First-principles data

* NaAuTeSe2 in C2/c, monoclinic: DFT (PBEsol) (remark: doubtful) hole mass (harmonic mean over directions) 0.448 m_e
* CHN5O3 in Cc, -0.8% uniaxial strain along [001]: DFT-LDA (remark: doubtful) hole mass (harmonic mean over directions) 4.172 m_e
* MgTiIrGa in F-43m, cubic: HLE16 hole mass (harmonic mean over directions) 0.831 m_e
* BaCu2O2 in I41/amd, tetragonal, -1% uniaxial deformation along [100]: DFT (r2SCAN) hole mass (harmonic mean over directions) 0.964 m_e, energy relative to the unstrained cell 0.501 meV/atom, uniaxial stress, positive in tension -0.800 GPa
* monoclinic fergusonite lutetium orthoniobate, +2% uniaxial deformation along [010]: DFT (r2SCAN) hole mass (harmonic mean over directions) 1.814 m_e, energy relative to the unstrained cell 2.988 meV/atom, uniaxial stress, positive in tension 3.969 GPa
* C7H5Br2NO2 in P-1, triclinic: PBEsol+D3 hole mass (harmonic mean over directions) 3.203 m_e
* LaZrNO2 in I212121, orthorhombic: rev-vdW-DF2 hole mass (harmonic mean over directions) 1.217 m_e
* HgCd3TeSe3 in R3m, rhombohedral: DFT (r2SCAN) hole mass (harmonic mean over directions) 0.140 m_e
* RbCuCaS2 in Cmme, orthorhombic: DFT (PBEsol) hole mass (harmonic mean over directions) 1.776 m_e
* PbCd2ZnSe4 in P1: DFT-LDA hole mass (harmonic mean over directions) 0.555 m_e
* PdS6Br2 in P-1, triclinic, +1% uniaxial deformation along [001]: r2SCAN+rVV10 hole mass (harmonic mean over directions) 1.300 m_e, energy relative to the unstrained cell 0.102 meV/atom, uniaxial stress, positive in tension 0.172 GPa
* Ga3AlTeSe3 in P3m1, trigonal, at p = 1 GPa: rev-vdW-DF2 hole mass (harmonic mean over directions) 0.154 m_e